interstitial C near the interface of nitrided SiO2 on the polar faces of 4H-SiC, 5.6 Å into the amorphous SiO2 from interface 1, the Si face, (0001), of 4H-SiC against nitrided SiO2, bonded to 1 O + 1 Si at charge +2, bonded to 1 O + 2 Si at charge -1 by r2SCAN (remark: one site in one model; one charge is only metastable; includes a wider rearrangement of the stack; the same calculation in HSE06 missed its lab check) => +1/0 trap level above the valence band edge of 4H-SiC -0.18 eV, 0/-1 trap level above the valence band edge of 4H-SiC 2.67 eV
wurtzite-type ZnS with magnesium substituted on 16.7% of the cation sites, stress-free, Zn40Mg8S48 SQS supercell, one configuration by r2SCAN (remark: not checked against measurements) => basal-plane static dielectric constant at fixed strain 7.93, static dielectric constant along c at fixed strain 8.42, optical dielectric constant normal to the c-axis 5.05, ion-clamped dielectric constant parallel to c 5.15